Computed values

CaAg2In (Fm-3m) by HSE06 hybrid DFT → E_f -0.3 eV/atom
Nb2FeMn (Fm-3m) by DFT (PBEsol) → Debye temperature derived from elastic moduli 404.6 K
WMo2Ru5 (Fmm2) by DFT (PBEsol) → frequency of the lowest Γ-point optical mode (negative values denote imaginary frequencies) 99.64 cm-1, electron-phonon mass enhancement parameter λ 0.612, mean free path le of conduction electrons at 300 K 4.273 nm
Nb2Ni3Co (R-3m), at p = 2.5 GPa by DFT (PBEsol) → relative change in volume ΔV/V0 -1.003 %
InSb (Cmcm), +2.4% equibiaxial strain in (010) by HSE06 hybrid DFT → mean density of states in a window of roughly ±0.4 eV centred on EF 0.336 states/eV per atom, E_strained − E_unstrained 5.772 meV/atom, mean in-plane stress (negative in compression) 1.385 GPa
NbRuRhGa (F-43m) by WC → calculated Eg 0.0 eV
WRh3 (Pm-3m) by vdW-DF3-opt2 (remark: without LO-TO splitting) → highest phonon wavenumber at q = 0 (without LO–TO splitting) 214 cm-1
Mg2Cd5Te7 (R3m) by PBEsol+D3(BJ) → electron effective mass m* 0.08 m₀
TiRhAg2 (I4/mmm), at p = 3 GPa by DFT (PBEsol) (remark: without LO-TO splitting) → highest phonon wavenumber at q = 0 (without LO–TO splitting) 241 cm-1
TaNbRu4Ir2 (I4/mmm) by SevenNet-0 (machine-learned potential) → stiffness matrix element C44 55.63 GPa, Poisson's ratio (Voigt–Reuss–Hill average) 0.414, vL (polycrystal) 4.929 km/s, polycrystalline shear wave velocity 1.892 km/s, Debye temperature derived from elastic moduli 259.1 K
AuZn5 (P-62m), at 10 GPa by DFT (PBEsol) → V/N 13 Å3/atom
BaCuYSe3 (P2_1/m) by HSE06 hybrid DFT → calculated minimum vertical band gap 1.459 eV
Mn3Pb (P6_3/mmc) by optB86b-vdW (remark: doubtful: it includes the strain energy of another functional's geometry) → E_f 0.4 eV/atom
Hf3NbPd8 (Immm) by vdW-DF (remark: doubtful: it includes the strain energy of another functional's geometry) → E_f -0.6 eV/atom
MgHgZnSe3 (Cm) by DFT (PBEsol) → electron effective mass m* 0.08 m₀
Cu2TlInSe4 (I-4) by PET-OMAD-S (machine-learned potential) → isotropic shear modulus μ (Hill approximation) 19.04 GPa, VRH Young's modulus 51.43 GPa, highest Gamma-point phonon wavenumber of the calculated cell 200.5 cm-1, CuInSe2–CuTlSe2 mixing energy (I-42d endmembers as reference) 0.510 meV/atom, Poisson's ratio (Voigt–Reuss–Hill average) 0.350, vL (polycrystal) 3.586 km/s